Simulation summary

DFT (PBEsol) run on C4 Hf3 Nb1 (No. 47) (remark: without LO-TO splitting) finished: highest optical phonon frequency at Γ = 675 cm⁻¹
DFT (PBEsol) run on Mo1 Pd5 (No. 189) finished: lowest zone-centre optic mode frequency (negative when imaginary) = 111.5 cm⁻¹, e-ph resistivity at 300 K (I ∥ ab) = 45.17 uOhm cm, 300 K lattice-scattering resistivity along c = 46.62 uOhm cm, λ_ep = 0.391, electron MFP at 300 K = 3.034 nm
HSE06 hybrid DFT run on Cu1 Ir1 Ru1 Ti1 (No. 47) finished: theoretical band gap = 0.00 eV
rSCAN run on Hf4C3N (P4/mmm) (remark: doubtful: it includes the strain energy of another functional's geometry) finished: ΔH_f = -1.39 eV atom⁻¹